DFT results

With r2SCAN+rVV10, we obtain for wurtzite Al0.667Y0.333N, 180° domain wall, (21-30) wall plane (an IDB* with a kink every 2½ cells, whose step moves those kinks, one random arrangement of 216 sites) a lav(Al), domain interior of 1.934 Å, a lav(Y), domain interior of 2.242 Å, a mean bond length of Al at the wall of 1.938 Å and a mean bond length of Y at the wall of 2.246 Å.